Simulation summary

Task: estimate the transition-state theory on HSE06-D3(BJ)//r²SCAN+rVV10 result for the reaction Ru(PhEt)(Et-chd) → Ru(PhEt)* + Et-chd (with further changes of bonds; Ru(PhEt)(Et-chd) = (1-ethyl-1,4-cyclohexadiene)(ethylbenzene)ruthenium) on amorphous SiO2 with 4.1 OH per nm² (1.45 nm² cell, gas at 10 Pa) (remark: r2SCAN+rVV10 missed its lab check on sticking probabilities; a higher saddle may lie on the way; a lower path may exist; one patch of a glass that a learned potential made; other bonds change too; the adsorbed and transition states count from slightly different forms of the surface; the products lie above the transition state; the slab has a lower form).
Answer: Arrhenius activation energy of the reaction from the adsorbed state (250 °C) 1.57 eV and log10 of the rate constant of the reaction from the adsorbed state in s⁻¹ (250 °C) -2.4